Computed values

With r2SCAN+rVV10 with HSE06 band edges, we obtain for the monoclinic CuAl (10-1)/cubic ZnS (110) interface (remark: this method failed a lab check: a barrier's change between two metals on one substrate) a Schottky barrier to the conduction band of 1.39 eV and a Schottky barrier to the valence band of 2.01 eV.

Calculations on SiC (110) (F-43m)/tetragonal TeO<sub>2</sub> (101) with r2SCAN+rVV10 yield an ideal work of separation (W<sub>sep</sub>) of 1.73 J m-2, a d<sub>min</sub> (film–substrate) of 1.67 Å and an interface dipole Δ of 0.83 eV.

Calculations on a Nb<sub>3</sub>Ge/ZnS (110) Schottky junction with r²SCAN yield an interface energy E<sub>int</sub> of 0.66 J m-2.

Calculations on the α-Ga (001)/wurtz-stannite Cu<sub>2</sub>MgSiS<sub>4</sub> (110) interface with r2SCAN+rVV10 with HSE06 band edges (remark: this method failed a lab check: a barrier's change between two metals on one substrate) yield a Schottky barrier to the conduction band of 1.91 eV and a Schottky barrier to the valence band of 1.20 eV.

With HSE06 + spin-orbit coupling, we obtain for In<sub>0.125</sub>Al<sub>0.875</sub>As<sub>0.3125</sub>Sb<sub>0.6875</sub>/InAs on a (001) InAs substrate a conduction band discontinuity ΔE<sub>c</sub> (positive if higher in the second layer) of -1.297 eV, a valence band discontinuity ΔE<sub>v</sub> (positive if higher in the first layer) of 0.149 eV, a computed E<sub>g</sub>(first layer) of 1.448 eV and a computed E<sub>g</sub>(second layer) of 0.300 eV.

Calculations on amorphous MgSrO2 on GaN with r2SCAN with hybrid band edges (remark: a learned potential made the glass; this method failed a lab check: barrier for electrons) yield a CBO (insulator relative to the semiconductor) of 1.052 eV.

With r2SCAN+rVV10, we obtain for trigonal Ca(OH)<sub>2</sub> (0001)/bcc Ta (110) (remark: an idealized interface; this method failed its lab check) an inverse areal capacitance of the interface with ions free to relax of -7.3 m²/F and an interface contribution to EOT (relaxed ions) of -2.5 Å.

Calculations on zinc-blende ZnTe (111)B/rhombohedral NiTiO<sub>3</sub> (0001) with r2SCAN+rVV10 yield an ideal work of separation (W<sub>sep</sub>) of 1.05 J m-2, a d<sub>min</sub> (film–substrate) of 2.00 Å and an interface dipole Δ of 1.09 eV.